DFT results

[ωB97M-V//ωB97X-D3(BJ)] the gas-phase dissociative electron attachment e⁻ + PO2H → PO2 + H⁻ (remark: not checked against measurements): thermochemical threshold energy at 0 K = 2.66 eV
[optB88-vdW//rev-vdW-DF2] H2 adsorbed on Ru(0001) precovered with 5.9 I per nm², 1.02 nm² cell (remark: the same calculation in rev-vdW-DF2 missed its lab check on clean surfaces; it may split as it lands): change in adsorption energy from the clean surface (positive if weaker) = 0.02 eV
[rev-vdW-DF2//r2SCAN+rVV10] a-Si₃N₄ with 4.3 NH₂/nm² and 4.3 NH/nm², (ethylcyclopentadienyl)(pyrrolyl)ruthenium adsorbed on a full inhibitor layer of acetic acid (bound by AcOH + NH2* → C2H3O2* + NH3; 4.3 per nm²), slab cell with a surface area of 1.16 nm² (remark: not checked against measurements; one patch of a glass that a learned potential made; the slab has a lower form): molecular adsorption energy (negative if bound) = -0.75 eV
[DFT-r2SCAN] silicon in Fd3̄m, No. 227, under uniaxial tension along [211], all other stress components relaxed: true tensile stress (at 15% tensile strain) = 20.2 GPa, true tensile stress (at 17.5% tensile strain) = 21.5 GPa, true tensile stress (at 20% tensile strain) = 22.1 GPa, true tensile stress (at 22.5% tensile strain) = 21.9 GPa, true tensile stress (at 25% tensile strain) = 20.9 GPa